Simulation summary

crystal & symmetry & method & remark & m$_h$* (harmonic average over directions) [m_e] \\
\hline
Mg$_2$CdI$_6$ & C2/m & DFT-LDA & doubtful & 0.857 \\